cubic Y4NiZn in F-43m, #216 | r²SCAN | orbital-resolved DOS at EF for Y 4d (eV⁻¹ per Y atom) 0.85 | orbital-resolved DOS at EF for Ni 3d (eV⁻¹ per Ni atom) 0.29 | orbital-resolved DOS at EF for Zn 3d (eV⁻¹ per Zn atom) 0.013
orthorhombic NiMnS4 in Imma, #74 | r²SCAN | orbital-resolved DOS at EF for Ni 3d (eV⁻¹ per Ni atom) 0.11 | orbital-resolved DOS at EF for Mn 3d (eV⁻¹ per Mn atom) 0.025 | orbital-resolved DOS at EF for S 3p (eV⁻¹ per S atom) 0.11
hexagonal NbCoZn in P-62m, #189 | r²SCAN | orbital-resolved DOS at EF for Nb 4d (eV⁻¹ per Nb atom) 0.48 | orbital-resolved DOS at EF for Co 3d (eV⁻¹ per Co atom) 0.46 | orbital-resolved DOS at EF for Zn 3d (eV⁻¹ per Zn atom) 0.009
orthorhombic Pd5Pt6Bi in Immm, #71 | r²SCAN | orbital-resolved DOS at EF for Pd 4d (eV⁻¹ per Pd atom) 1.27 | orbital-resolved DOS at EF for Pt 5d (eV⁻¹ per Pt atom) 1.41 | orbital-resolved DOS at EF for Bi 6s (eV⁻¹ per Bi atom) 0.22 | orbital-resolved DOS at EF for Bi 6p (eV⁻¹ per Bi atom) 0.19
Sn3Bi2 in Immm | r2SCAN+rVV10 | orbital-resolved DOS at EF for Sn 5s (eV⁻¹ per Sn atom) 0.096 | orbital-resolved DOS at EF for Sn 5p (eV⁻¹ per Sn atom) 0.31 | orbital-resolved DOS at EF for Bi 6s (eV⁻¹ per Bi atom) 0.033 | orbital-resolved DOS at EF for Bi 6p (eV⁻¹ per Bi atom) 0.56
tetragonal Ag15InSn4 in P4/mmm, #123 | r²SCAN | orbital-resolved DOS at EF for Ag 4d (eV⁻¹ per Ag atom) 0.054 | orbital-resolved DOS at EF for In 5s (eV⁻¹ per In atom) 0.12 | orbital-resolved DOS at EF for In 5p (eV⁻¹ per In atom) 0.55 | orbital-resolved DOS at EF for Sn 5s (eV⁻¹ per Sn atom) 0.095 | orbital-resolved DOS at EF for Sn 5p (eV⁻¹ per Sn atom) 0.64
tetragonal TiFeCo6 in P4/mmm, #123 | r²SCAN | orbital-resolved DOS at EF for Ti 3d (eV⁻¹ per Ti atom) 0.31 | orbital-resolved DOS at EF for Fe 3d (eV⁻¹ per Fe atom) 0.40 | orbital-resolved DOS at EF for Co 3d (eV⁻¹ per Co atom) 0.59
orthorhombic Ca5Pd6Ag in Immm, #71 | r²SCAN | orbital-resolved DOS at EF for Ca 3d (eV⁻¹ per Ca atom) 0.27 | orbital-resolved DOS at EF for Pd 4d (eV⁻¹ per Pd atom) 0.18 | orbital-resolved DOS at EF for Ag 4d (eV⁻¹ per Ag atom) 0.050
Sr2PdAu3 in Pmm2 | r²SCAN | orbital-resolved DOS at EF for Sr 4d (eV⁻¹ per Sr atom) 0.35 | orbital-resolved DOS at EF for Pd 4d (eV⁻¹ per Pd atom) 0.23 | orbital-resolved DOS at EF for Au 5d (eV⁻¹ per Au atom) 0.067
tetragonal Pd9ZnBi2 in P4/mmm, #123 | r²SCAN | orbital-resolved DOS at EF for Pd 4d (eV⁻¹ per Pd atom) 0.32 | orbital-resolved DOS at EF for Zn 3d (eV⁻¹ per Zn atom) 0.003 | orbital-resolved DOS at EF for Bi 6s (eV⁻¹ per Bi atom) 0.007 | orbital-resolved DOS at EF for Bi 6p (eV⁻¹ per Bi atom) 0.11
tetragonal CrRh4CuIn2 in P4/mmm, #123 | r²SCAN | orbital-resolved DOS at EF for Cr 3d (eV⁻¹ per Cr atom) 0.81 | orbital-resolved DOS at EF for Rh 4d (eV⁻¹ per Rh atom) 0.71 | orbital-resolved DOS at EF for Cu 3d (eV⁻¹ per Cu atom) 0.22 | orbital-resolved DOS at EF for In 5s (eV⁻¹ per In atom) 0.021 | orbital-resolved DOS at EF for In 5p (eV⁻¹ per In atom) 0.078
tetragonal CrIrPt2 in P4mm, #99 | r²SCAN | orbital-resolved DOS at EF for Cr 3d (eV⁻¹ per Cr atom) 0.48 | orbital-resolved DOS at EF for Ir 5d (eV⁻¹ per Ir atom) 1.03 | orbital-resolved DOS at EF for Pt 5d (eV⁻¹ per Pt atom) 0.60